Task: estimate the AM05 result for a Cu atom occupying a Ru lattice site (site 2 of 5) in Ru₅Ni₃ (P3m1) (dopant: Cu, 20%).
Answer: density of states within about 0.4 eV of the Fermi level 1.276 states/eV per atom, spin polarisation near the Fermi level -13.41 %, net spin moment of the cell 0.748 μB and largest spin moment on one atom 0.404 μB

Q: What does r2SCAN give for Bi substituting for As in CuCoAs (P4/nmm) (1 in 8)?
A: The density of states within about 0.4 eV of the Fermi level is 0.606 states/eV per atom, the spin polarisation near the Fermi level is 12.73 %, the net spin moment of the cell is 5.133 μB and the largest spin moment on one atom is 0.706 μB.

Task: estimate the r2SCAN+SOC result for Rh₃IrGe₄ (Pm).
Answer: density of states within about 0.4 eV of the Fermi level 0.451 states/eV per atom

Q: What does PBEsol give for Fe₁₃Si₃ (Pm3̄m)?
A: The density of states within about 0.4 eV of the Fermi level is 0.948 states/eV per atom, the spin polarisation near the Fermi level is 17.80 % and the largest spin moment on one atom is 2.445 μB.